crystal; space group; case; theory; remark; result
rocksalt ZrN; -; nitrogen-vacancy-assisted migration of nitrogen-site oxygen, path: the lowest for long-range travel; PBEsol; not checked against measurements; migration energy 3.63 eV
4H-SiC; -; interstitial zinc diffusion, path: the lowest for long-range travel within one plane, charge +2; r²SCAN; not checked against measurements; "migration energy 1.34 eV; activation volume for migration (positive when the barrier increases with pressure) 1.1 Å^3; slope of migration energy vs. tensile biaxial strain in the (001) plane 93 meV/%; minimum strain derivative of the migration barrier over orientations, uniaxial stress along [100] (tensile strain positive) 20 meV/%; largest (most positive) strain coefficient of the migration energy among orientations, under uniaxial tension along [100] 67 meV/%"
monoclinic ZrO2; P21/c; Ar migration by the interstitial mechanism, path: the lowest for long-range travel within one plane, charge 0; PBEsol; not checked against measurements; "migration energy 2.30 eV; activation volume for migration (positive when the barrier increases with pressure) 9.0 Å^3; slope of migration energy vs. tensile biaxial strain in the (001) plane -234 meV/%; strain derivative of the migration barrier for uniaxial stress along [100] (tensile strain positive) -61 meV/%"
the Rh vacancy on fcc Rh(110); -; ideal cut; RPBE; the same calculation in r2SCAN missed its lab check on pure metals' adatoms; "migration energy barrier in the [-110] direction 1.09 eV; overall activation energy of [-110]-direction diffusion (formation and migration combined) 1.55 eV; barrier height for migration crosswise to [-110] 1.40 eV; E_act for diffusion across [-110] (formation energy + hopping barrier) 1.86 eV"
diffusion of the Al self-interstitial along the coincidence interface of Al-terminated θ-CuAl2(001) with O-terminated α-quartz SiO2(0001); -; periodic interface cell with 3:5 surface cells, 15° between the lattices, SiO2 strain 3.5% × -0.4%; RPBE; "the same calculation in r2SCAN missed its lab check; an idealized interface; may depend on the cell's width"; "energy barrier to migration along [010] 1.02 eV; energy barrier to migration along [-100] 1.02 eV"
bixbyite In2O3; Ia-3; Sn migration by the vacancy mechanism, path: the lowest for long-range travel, on In's site, paired with a vacancy of In, charge -2; PBEsol; not checked against measurements; migration energy 2.61 eV
NiSi; Pnma; Mn migration by the interstitial mechanism, axes b < a < c; RPBE on r2SCAN geometries; not checked against measurements; "activation energy for migration in the [010] direction 2.32 eV; activation energy for migration within the (100) plane 2.59 eV; upper limit on the migration energy for diffusion in all three dimensions 2.69 eV; formation energy of the highest transition state for Mn migration, referenced to bulk Mn 3.34 eV; energy of the true interstitial relative to the lowest-energy configuration, in which it occupies a host site 1.11 eV; direct interstitial hopping barrier (no intermediate substitutional configuration) 1.48 eV"
diffusion of the Al self-interstitial along the Σ5 (310)[001] symmetric tilt grain boundary in L12 Al3Sc; -; -; RPBE; not checked against measurements; energy barrier to migration along [001] 0.02 eV